At the DFT-PBEsol level, Ge2SiC (Pmn21) shows a cell volume per atom of 15.0 Å^3/atom.
At the vdW-DF-cx level, Co4SiGe3 (R3) shows a cell volume per atom of 11.8 Å^3/atom.
According to SevenNet-0 (machine-learned potential), MoWO6 (P4mm) has a maximum zone-centre vibrational frequency of the computational cell of 923.6 cm^-1.
At the SevenNet-0 (machine-learned potential) level, Si substituting for In (4-fold site) in In2CS (P3m1) (under +1% of biaxial strain in the (0001) plane (on the ordered crystal's own axes), 1 in 18) shows a substitutional energy of -0.32 eV.
According to DFT (LDA), a (100)-oriented surface of Fe2Co (Fmmm) (4.2 Å film) (remark: doubtful: it includes the strain energy of another functional's geometry) has a surface energy σ of 3.58 J m⁻².
According to DFT (LDA), a neutral sulfur antisite on the tungsten site (site 2 of 3) in W3MoS8 (Pmm2) (24-atom cell) has a calculated HOMO-LUMO gap of 0.092 eV.
According to r2SCAN+D3(BJ), TaNb3S8 (P-3m1) has a DOS near EF (about ±0.4 eV) of 0.502 states/eV per atom, a maximum zone-centre vibrational frequency of the computational cell of 396.2 cm^-1 and a formation energy referenced to the P-3m1 phases of TaS2 and NbS2 of -2.317 meV per atom.
According to DFT-PBEsol, Ag3Pb3AuSb (Pmm2) has a calculated bandgap energy of 0.00 eV.
According to DFT-PBEsol, a (11-20)-oriented surface of Ca2SeTe (R3m) (4.7 Å film) has an electron affinity of 2.88 eV.
According to DFT (r2SCAN), the (110) surface of TiTaNb2C4 (P4mm) (4.4 Å film) has a surface energy σ of 1.80 J m⁻².
According to PBEsol+U, a (010)-oriented surface of Na3In2CoO6 (C2/m) (9.4 Å film) (remark: doubtful: it includes the strain energy of another functional's geometry) has a surface energy σ of 1.40 J m⁻².
According to rVV10, a sheet of CdFeBr4 (C2/m) (2 layers) has a total magnetic moment per atom of 0.67 μB/atom.
According to SevenNet-l3i5+D3(BJ) (machine-learned potential), a (100)-oriented surface of SnGeO4 (P-421m) (7.0 Å film) has a surface energy σ of 1.20 J m⁻².
At the DFT-PBE level, gallium at the aluminum position in W3AlC2 (P63/mmc) (16.7% Ga) shows a DOS near EF (about ±0.4 eV) of 0.596 states/eV per atom.
According to DFT (r2SCAN), the (010) surface of ZrTi2N3 (Immm) (8.7 Å film) has a calculated bandgap energy of 0.00 eV.
At the DFT (r2SCAN) level, a neutral vacant strontium site in SrAg2 (Imma) (24-atom cell) (remark: doubtful: the average over energy may be far from the value at the Fermi level itself, and can even change the other way) shows a DOS near EF (about ±0.4 eV) of 0.323 states/eV per atom.
According to DFT (r2SCAN), Bi substituting for S (next to 1 Nb and 2 W) in a sheet of NbW2S6 (1 in 30) has a lattice parameter along the a axis of 3.245 Å, a unit-cell edge length b of 16.83 Å, a thickness between the outermost atoms of 3.845 Å, an average distance from the impurity site to the 3 nearest atoms of 2.960 Å and a relative variation of the area per atom of -0.677 %.
At the GFN1-xTB (tight binding) level, a neutral vacant silicon site (site 3 of 3) in NbSi3C4 (P3m1) (32-atom cell) shows a DOS near EF (about ±0.4 eV) of 0.606 states/eV per atom.
At the SevenNet-l3i5 (machine-learned potential) level, PdNiSi2 (Pmc21) shows a cell volume per atom of 13.6 Å^3/atom.
According to Stillinger-Weber (force field), a (10-10)-oriented surface of wurtzite CdS (10.7 Å film) has a surface energy σ of 0.80 J m⁻².
According to DFT-PBEsol, chalcopyrite CdSnAs2 (I-42d) has a formation energy per atom of -0.09 eV/atom. As measured, it has a formation enthalpy of -60.7 kJ/mol.
At the DFT-PBEsol level, a neutral aluminum antisite on the titanium site (site 1 of 2) in Ti4InAlC2 (P-6m2) (32-atom cell) shows a DOS near EF (about ±0.4 eV) of 0.400 states/eV per atom.
At the MACE-MPA-0 (machine-learned potential) level, a neutral hydrogen interstitial defect in CoNiSi4 (R-3m) (24-atom cell, from the pure elements) shows a defect formation enthalpy ΔHf of 1.14 eV.
At the DFT-PBE level, Ce substituting for Si (site 1 of 2) in α-Si3N4 (P31c) (1 in 12) shows a lattice parameter along the a axis of 8.000 Å, a c of 5.741 Å, an average distance from the impurity site to the 4 nearest atoms of 2.170 Å and a change in average atomic volume of 5.362 %.